Computed values

A film with its surfaces parallel to the (111) planes of LaAc₃ (approx. thickness 9 Å, Sc instead of the outermost Ac) was studied in PBEsol, where its average DOS within approximately ±0.2 eV of the Fermi level equals 2.046 states/eV per atom.
The (101̄0) surface of 1T-nickel ditelluride (P3̄m1) (16.6 Å thick) was studied in PBE, where its average DOS within approximately ±0.2 eV of the Fermi level equals 0.529 states/eV per atom.
The (111) surface of Ni (Fm-3m) (4.1 Å film) was studied in LDA, where its average DOS within approximately ±0.2 eV of the Fermi level equals 1.878 states/eV per atom, its spin polarization P close to the Fermi level equals -81.86 % and its largest on-site spin moment equals 0.701 Bohr magnetons.
Within PBE, C54 TiSi2 (Fddd) is found to have an average DOS within approximately ±0.2 eV of the Fermi level of 0.369 states/eV per atom.
Within PBE, the (112̄0) surface of SrLa (P6̄m2) (9.6 Å thick) is found to have an average DOS within approximately ±0.2 eV of the Fermi level of 1.823 states/eV per atom.
Within PBEsol, a film with its surfaces parallel to the (110) planes of CoTi (approx. thickness 12 Å, Pt instead of the outermost Ti) is found to have an average DOS within approximately ±0.2 eV of the Fermi level of 0.875 states/eV per atom, a spin polarization P close to the Fermi level of -45.28 % and a largest on-site spin moment of 1.290 Bohr magnetons.
The (11-20) surface of CoCu (R-3m) (4.9 Å film) was studied in PBEsol, where its average DOS within approximately ±0.2 eV of the Fermi level equals 0.998 states/eV per atom, its spin polarization P close to the Fermi level equals -60.81 % and its largest on-site spin moment equals 1.823 Bohr magnetons.
Within vdW-DF-cx, a sheet of ZrTiTe4 (P2/m) (1 layer) (remark: doubtful: the k-mesh, or the interpolation on it, may be too coarse) is found to have an average DOS within approximately ±0.2 eV of the Fermi level of 0.323 states/eV per atom.
Within PBE, the (11-20) surface of LuAuGe (P63mc) (8.9 Å film) (remark: doubtful) is found to have an average DOS within approximately ±0.2 eV of the Fermi level of 0.273 states/eV per atom.
Within PBE, B20 PtAl (P2₁3) (remark: doubtful) is found to have an average DOS within approximately ±0.2 eV of the Fermi level of 0.180 states/eV per atom.
Within WC, the (0001) surface of rhombohedral antimony (11.0 Å thick) (remark: doubtful: the k-mesh, or the interpolation on it, may be too coarse) is found to have an average DOS within approximately ±0.2 eV of the Fermi level of 0.072 states/eV per atom.
The (010) surface of FeCoB₂ (Amm2) (8.6 Å thick) was studied in r²SCAN+rVV10, where its average DOS within approximately ±0.2 eV of the Fermi level equals 0.604 states/eV per atom, its spin polarization P close to the Fermi level equals -35.66 % and its largest on-site spin moment equals 2.573 Bohr magnetons.
The (001) surface of HfTi₄N₅ (I4/m) (8.7 Å thick) was studied in PBEsol, where its average DOS within approximately ±0.2 eV of the Fermi level equals 0.448 states/eV per atom.
Within r²SCAN+D3(BJ), delta′-NbN (P63/mmc) is found to have an average DOS within approximately ±0.2 eV of the Fermi level of 0.172 states/eV per atom and an average Fermi velocity of 4.659 10⁵ m/s.
PdNiSi2 (Pmn21) was studied in PBE, where its average DOS within approximately ±0.2 eV of the Fermi level equals 0.275 states/eV per atom.
LaNiZn (P6̄2m) was studied in PBE, where its average DOS within approximately ±0.2 eV of the Fermi level equals 0.724 states/eV per atom.